Computed values

OsIn3 in #136 / HSEsol / calculated Eg (direct): 1.208 eV / harmonic mean of the directional hole effective masses: 0.562 m_0
N in C2221 / HSE06+D3 (remark: doubtful: two programs disagree under rev-vdW-DF2) / cell length a: 4.142 Å / unit cell dimension c: 6.565 Å
SrCrF4 in #140, alternating spin-up and spin-down (101) planes / PBEsol+SOC / net magnetic moment μ: 0.00 μB/atom
Co4CuSn5 in #123 / r2SCAN (remark: doubtful) / formation energy: 0.29 eV per atom
Cs6BiSbSe6 in R3m / mBJ / median ħω of optical transitions: 6.101 eV
HfSiO4 in #65 / DD-RSH-CAM / calculated band gap: 4.87 eV; vs experiment: HfSiO4 (amorphous): band gap 6.0 eV
Cd3Be2Te5 in #44 / PBEsol+D3(BJ) / conduction-band effective mass: 0.11 m_0
In4AlAs2Sb3 in Imm2 / LAK (remark: doubtful: it includes the strain energy of another functional's geometry) / formation energy: -0.33 eV per atom